DFT (r2SCAN) gives LaPd$_5$P in P4/mmm a L* of 77, a CIE a* of -5, a b* of 6 and a colour coordinate C* (CIELAB) of 8.

DFT (r2SCAN) predicts that Ti$_{10}$PtSb$_5$ in I422 has a L* of 71, a CIE a* of 6, a b* of 0.00 and a colour coordinate C* (CIELAB) of 6.

DFT (r2SCAN) predicts that Sc$_2$RuAl$_3$ in R$\bar{3}$m has a L* of 77, a CIE a* of 3, a b* of 2 and a colour coordinate C* (CIELAB) of 3.

DFT (r2SCAN) predicts that Ta$_2$Ga in I4/mcm has a L* of 77, a CIE a* of 1, a b* of 1 and a colour coordinate C* (CIELAB) of 1.

DFT (r2SCAN) predicts that Zr$_2$Rh$_2$Ga$_3$ in C2/m has a L* of 75, a CIE a* of 3, a b* of 3 and a colour coordinate C* (CIELAB) of 4.

DFT (r2SCAN) gives Ti$_3$Ni in Cmcm a L* of 78, a CIE a* of 2, a b* of -2 and a colour coordinate C* (CIELAB) of 3.

DFT (r2SCAN) gives Y$_4$CoGa$_{12}$ in Im$\bar{3}$m a L* of 82, a CIE a* of 1, a b* of -2 and a colour coordinate C* (CIELAB) of 3.

r2SCAN+rVV10 gives Ba$_2$Cu$_3$AgSb$_4$ in P$\bar{4}$m2 a L* of 68, a CIE a* of 0.00, a b* of -9 and a colour coordinate C* (CIELAB) of 9.

DFT (r2SCAN) gives Ni$_6$Sn$_2$P in P$\bar{6}$2m a L* of 81, a CIE a* of -2, a b* of 7 and a colour coordinate C* (CIELAB) of 7.

r2SCAN+rVV10 gives Au2Sb3 in R-3m a L* of 94, a CIE a* of 0.00, a b* of 1 and a colour coordinate C* (CIELAB) of 1.

DFT (r2SCAN) predicts that CsCl-type DyCd has a L* of 75, a CIE a* of 1, a b* of 1 and a colour coordinate C* (CIELAB) of 2.

DFT (r2SCAN) predicts that PdAu2Sn6 in C2/m has a L* of 87, a CIE a* of -1, a b* of -1 and a colour coordinate C* (CIELAB) of 1.

DFT (r2SCAN) predicts that Y$_4$SiAsSe$_2$ in P2/m has a L* of 63, a CIE a* of 1, a b* of 1 and a colour coordinate C* (CIELAB) of 2.

DFT (r2SCAN) gives Ta5Nb4Rh2 in C2/m a L* of 84, a CIE a* of 0.00, a b* of 6 and a colour coordinate C* (CIELAB) of 6.

DFT (r2SCAN) predicts that Pd$_7$ZnSb$_2$ in I4/mmm has a L* of 82, a CIE a* of 0.00, a b* of 3 and a colour coordinate C* (CIELAB) of 3.

DFT (r2SCAN) predicts that NiPd$_2$Se$_4$ in C2/m has a L* of 85, a CIE a* of -1, a b* of 8 and a colour coordinate C* (CIELAB) of 9.

DFT (r2SCAN) predicts that NdPdCd$_2$ in Cmcm has a L* of 80, a CIE a* of -3, a b* of 0.00 and a colour coordinate C* (CIELAB) of 3.

DFT (r2SCAN) gives BaRhIn$_3$Sn in Pmma a L* of 81, a CIE a* of -1, a b* of 4 and a colour coordinate C* (CIELAB) of 4.

DFT (r2SCAN) gives LaNbSn in P4/nmm a L* of 78, a CIE a* of -3, a b* of 4 and a colour coordinate C* (CIELAB) of 5.

DFT (r2SCAN) predicts that Pd$_8$GaSi$_2$ in C2/m has a L* of 79, a CIE a* of 0.00, a b* of 3 and a colour coordinate C* (CIELAB) of 3.

r2SCAN+rVV10 gives Ca$_2$In$_5$Bi$_5$ in C2/m a L* of 85, a CIE a* of -1, a b* of 0.00 and a colour coordinate C* (CIELAB) of 1.

DFT (r2SCAN) gives La$_2$Ga$_4$Al$_3$ in Cmce a L* of 85, a CIE a* of -1, a b* of 1 and a colour coordinate C* (CIELAB) of 2.

DFT (r2SCAN) predicts that Ni$_3$Pt$_4$Al in I4/mmm has a L* of 83, a CIE a* of 3, a b* of 0.00 and a colour coordinate C* (CIELAB) of 3.

DFT (r2SCAN) predicts that DyRuSi in Pnma has a L* of 74, a CIE a* of 3, a b* of 1 and a colour coordinate C* (CIELAB) of 4.

DFT (r2SCAN) predicts that Ir$_5$BeGa$_4$ in P4/mmm has a L* of 74, a CIE a* of 2, a b* of 1 and a colour coordinate C* (CIELAB) of 2.

DFT (r2SCAN) predicts that La$_5$IrIn$_2$ in Pbam has a L* of 78, a CIE a* of -2, a b* of 10 and a colour coordinate C* (CIELAB) of 10.

DFT (r2SCAN) gives VMo$_{15}$ in Cmmm a L* of 81, a CIE a* of 1, a b* of 0.00 and a colour coordinate C* (CIELAB) of 1.

DFT (r2SCAN) predicts that BaMg5Zn2 in Immm has a L* of 87, a CIE a* of 0.00, a b* of 3 and a colour coordinate C* (CIELAB) of 3.

DFT (r2SCAN) gives HfMnCo$_4$ in F$\bar{4}$3m a L* of 81, a CIE a* of 2, a b* of 4 and a colour coordinate C* (CIELAB) of 4.

DFT (r2SCAN) predicts that Tl$_2$Ta$_2$O$_7$ in Fd$\bar{3}$m has a L* of 46, a CIE a* of -1, a b* of -16 and a colour coordinate C* (CIELAB) of 16.

DFT (r2SCAN) predicts that Y$_2$Mg$_3$Cu in P6$_3$/mmc has a L* of 76, a CIE a* of 10, a b* of 2 and a colour coordinate C* (CIELAB) of 10.

r2SCAN+rVV10 predicts that Ni$_5$SiTe$_2$ in I4/mmm has a L* of 82, a CIE a* of -1, a b* of 8 and a colour coordinate C* (CIELAB) of 8.